compound	symmetry	method	result
Pt₉Si₂Sb	P4/mmm	r²SCAN	5p-projected electron count per Sb site in the occupied bands 3.0; antimony 5p band centre (filled states only, Fermi level at zero) -6.30 eV
Ba8BiAs3I4	R-3m	r2SCAN+rVV10	4s-projected electron count per As site in the occupied bands 1.8; As 4s-band center vs. VBM (occupied states) -8.48 eV; 4p-projected electron count per As site in the occupied bands 5.0; As 4p-band center vs. VBM (occupied states) -0.53 eV; 5p-projected electron count per I site in the occupied bands 5.7; I 5p-band center vs. VBM (occupied states) -3.73 eV
Ca₆Pd₂O	P2₁/c	r²SCAN	4d-projected electron count per Pd site in the occupied bands 9.7; palladium 4d band centre (filled states only, Fermi level at zero) -2.97 eV; 2p-projected electron count per O site in the occupied bands 5.5; oxygen 2p band centre (filled states only, Fermi level at zero) -4.80 eV
SrCo₂C₂	I4/mmm	r²SCAN	3d-projected electron count per Co site in the occupied bands 7.7; cobalt 3d band centre (filled states only, Fermi level at zero) -2.84 eV; 2p-projected electron count per C site in the occupied bands 3.5; carbon 2p band centre (filled states only, Fermi level at zero) -4.51 eV
CaY₂Mg₉	R3̄m	r²SCAN	4d-projected electron count per Y site in the occupied bands 2.5; yttrium 4d band centre (filled states only, Fermi level at zero) -1.05 eV
VMnRh₄Ga₂	P4/mmm	r²SCAN	3d-projected electron count per V site in the occupied bands 3.7; vanadium 3d band centre (filled states only, Fermi level at zero) -2.39 eV; 3d-projected electron count per Mn site in the occupied bands 5.5; manganese 3d band centre (filled states only, Fermi level at zero) -2.91 eV; 4d-projected electron count per Rh site in the occupied bands 8.4; rhodium 4d band centre (filled states only, Fermi level at zero) -3.13 eV
Rb₃Tl₃PuBr₈	R3̄m	r2SCAN+U	4p-projected electron count per Rb site in the occupied bands 6.0; Rb 4p-band center vs. VBM (occupied states) -13.12 eV; 6s-projected electron count per Tl site in the occupied bands 1.9; Tl 6s-band center vs. VBM (occupied states) -6.86 eV; 6p-projected electron count per Tl site in the occupied bands 0.7; 6d-projected electron count per Pu site in the occupied bands 1.0
CaLaRhGa	Amm2	r²SCAN	5d-projected electron count per La site in the occupied bands 2.3; lanthanum 5d band centre (filled states only, Fermi level at zero) -1.98 eV; 4f-projected electron count per La site in the occupied bands 0.2; lanthanum 4f band centre (filled states only, Fermi level at zero) -1.69 eV; 4d-projected electron count per Rh site in the occupied bands 8.4; rhodium 4d band centre (filled states only, Fermi level at zero) -2.40 eV
CdS	P4₂/mnm	r2SCAN+rVV10	4d-projected electron count per Cd site in the occupied bands 10; Cd 4d-band center vs. VBM (occupied states) -7.49 eV; 3p-projected electron count per S site in the occupied bands 5.2; S 3p-band center vs. VBM (occupied states) -1.90 eV
RuPdPt₆	P4/mmm	r²SCAN	4d-projected electron count per Ru site in the occupied bands 7.0; ruthenium 4d band centre (filled states only, Fermi level at zero) -3.22 eV; 4d-projected electron count per Pd site in the occupied bands 9.2; palladium 4d band centre (filled states only, Fermi level at zero) -2.83 eV; 5d-projected electron count per Pt site in the occupied bands 8.9; platinum 5d band centre (filled states only, Fermi level at zero) -3.54 eV
La₆RuTe₅	C2/m	r2SCAN+rVV10	5s-projected electron count per Te site in the occupied bands 1.6; tellurium 5s band centre (filled states only, Fermi level at zero) -11.93 eV; 5p-projected electron count per Te site in the occupied bands 4.5; tellurium 5p band centre (filled states only, Fermi level at zero) -3.65 eV
CeMg2Si2-type BaPd₂As₂	-	r²SCAN	4p-projected electron count per As site in the occupied bands 3.8; arsenic 4p band centre (filled states only, Fermi level at zero) -3.29 eV
C₇H₆BNO₃	P2₁/c	r2SCAN+rVV10	2p-projected electron count per O site in the occupied bands 4.7; O 2p-band center vs. VBM (occupied states) -3.83 eV; 2p-projected electron count per N site in the occupied bands 3.4; N 2p-band center vs. VBM (occupied states) -5.75 eV
fluornatrocoulsellite (Na₃CaMg₃AlF₁₄)	-	r²SCAN	3p-projected electron count per Al site in the occupied bands 0.5; Al 3p-band center vs. VBM (occupied states) -3.02 eV; 2p-projected electron count per F site in the occupied bands 5.8; F 2p-band center vs. VBM (occupied states) -1.32 eV
WFe₂B	Cmcm	r²SCAN	5d-projected electron count per W site in the occupied bands 5.0; tungsten 5d band centre (filled states only, Fermi level at zero) -3.34 eV; 3d-projected electron count per Fe site in the occupied bands 6.7; iron 3d band centre (filled states only, Fermi level at zero) -2.87 eV; 2p-projected electron count per B site in the occupied bands 2.8; boron 2p band centre (filled states only, Fermi level at zero) -4.65 eV
HfIrSn	P6̄2m	r²SCAN	5p-projected electron count per Sn site in the occupied bands 2.9; tin 5p band centre (filled states only, Fermi level at zero) -4.01 eV
Sr₂GaAlTe₅	Cmc2₁	r2SCAN+rVV10	4s-projected electron count per Ga site in the occupied bands 1.1; Ga 4s-band center vs. VBM (occupied states) -6.96 eV; 4p-projected electron count per Ga site in the occupied bands 1.9; 3p-projected electron count per Al site in the occupied bands 1.8; 5s-projected electron count per Te site in the occupied bands 1.7; Te 5s-band center vs. VBM (occupied states) -10.69 eV
RbAg₂AsS₄	I4̄2m	r2SCAN+rVV10	4p-projected electron count per Rb site in the occupied bands 6.0; Rb 4p-band center vs. VBM (occupied states) -10.58 eV; 4d-projected electron count per Ag site in the occupied bands 9.8; Ag 4d-band center vs. VBM (occupied states) -3.57 eV; 4s-projected electron count per As site in the occupied bands 1.4; As 4s-band center vs. VBM (occupied states) -13.77 eV
CaAuGa₂Al	Imm2	r²SCAN	3p-projected electron count per Al site in the occupied bands 2.2; aluminum 3p band centre (filled states only, Fermi level at zero) -3.74 eV
Ra2PtPuO6	Fm-3m	r2SCAN+U	5d-projected electron count per Pt site in the occupied bands 7.6; Pt 5d-band center vs. VBM (occupied states) -3.78 eV; 6d-projected electron count per Pu site in the occupied bands 1.7; Pu 6d-band center vs. VBM (occupied states) -4.03 eV; 5f-projected electron count per Pu site in the occupied bands 4.8; Pu 5f-band center vs. VBM (occupied states) -1.75 eV
SrZnAsH	P4/nmm	r²SCAN	1s-projected electron count per H site in the occupied bands 1.6; H 1s-band center vs. VBM (occupied states) -2.70 eV
α-NiMoO₄	-	r2SCAN+U	3d-projected electron count per Ni site in the occupied bands 8.1; Ni 3d-band center vs. VBM (occupied states) -2.44 eV; 4d-projected electron count per Mo site in the occupied bands 3.3; Mo 4d-band center vs. VBM (occupied states) -4.42 eV; 2p-projected electron count per O site in the occupied bands 4.9; O 2p-band center vs. VBM (occupied states) -2.92 eV
MgAu6In	Amm2	r²SCAN	5d-projected electron count per Au site in the occupied bands 9.7; gold 5d band centre (filled states only, Fermi level at zero) -4.77 eV; 5s-projected electron count per In site in the occupied bands 1.3; indium 5s band centre (filled states only, Fermi level at zero) -6.63 eV; 5p-projected electron count per In site in the occupied bands 2.6; indium 5p band centre (filled states only, Fermi level at zero) -4.36 eV
Ba₆PN₂F₃	C2/m	r2SCAN+rVV10	5p-projected electron count per Ba site in the occupied bands 5.9; Ba 5p-band center vs. VBM (occupied states) -12.58 eV; 3p-projected electron count per P site in the occupied bands 4.8; P 3p-band center vs. VBM (occupied states) -0.40 eV; 2p-projected electron count per N site in the occupied bands 4.7; N 2p-band center vs. VBM (occupied states) -0.40 eV
K₅Bi₂F₁₂	C2/m	r²SCAN	2p-projected electron count per F site in the occupied bands 5.7; fluorine 2p band centre (filled states only, Fermi level at zero) -2.75 eV
Li₃CaCoN₃	R3̄	r²SCAN	3d-projected electron count per Co site in the occupied bands 7.1; cobalt 3d band centre (filled states only, Fermi level at zero) -4.33 eV; 2p-projected electron count per N site in the occupied bands 4.6; nitrogen 2p band centre (filled states only, Fermi level at zero) -2.87 eV
CsAu₂SbSe₄	I222	r2SCAN+rVV10	5p-projected electron count per Cs site in the occupied bands 6.0; Cs 5p-band center vs. VBM (occupied states) -7.75 eV; 5d-projected electron count per Au site in the occupied bands 9.6; Au 5d-band center vs. VBM (occupied states) -2.91 eV; 5s-projected electron count per Sb site in the occupied bands 1.5; Sb 5s-band center vs. VBM (occupied states) -10.42 eV
Rb₃La₂PuO₆	C2/m	r2SCAN+U	6d-projected electron count per Pu site in the occupied bands 1.2; Pu 6d-band center vs. VBM (occupied states) -3.78 eV; 5f-projected electron count per Pu site in the occupied bands 5.2; Pu 5f-band center vs. VBM (occupied states) -0.57 eV; 2p-projected electron count per O site in the occupied bands 4.9; O 2p-band center vs. VBM (occupied states) -3.35 eV
C16H15NO3	P-1	r2SCAN+rVV10	2p-projected electron count per N site in the occupied bands 3.5; N 2p-band center vs. VBM (occupied states) -3.90 eV
Cu(SCN)2	P-1	r2SCAN+rVV10	3p-projected electron count per S site in the occupied bands 4.2; S 3p-band center vs. VBM (occupied states) -2.81 eV
V₂Mo₅Cr	Pbam	r²SCAN	3d-projected electron count per V site in the occupied bands 3.8; vanadium 3d band centre (filled states only, Fermi level at zero) -1.82 eV; 4d-projected electron count per Mo site in the occupied bands 5.2; molybdenum 4d band centre (filled states only, Fermi level at zero) -2.68 eV; 3d-projected electron count per Cr site in the occupied bands 5.1; chromium 3d band centre (filled states only, Fermi level at zero) -1.94 eV
MoOF	C2/m	r2SCAN+U+rVV10	4d-projected electron count per Mo site in the occupied bands 4.0; Mo 4d-band center vs. VBM (occupied states) -3.27 eV; 2p-projected electron count per O site in the occupied bands 4.9; O 2p-band center vs. VBM (occupied states) -4.04 eV; 2p-projected electron count per F site in the occupied bands 5.6; F 2p-band center vs. VBM (occupied states) -6.69 eV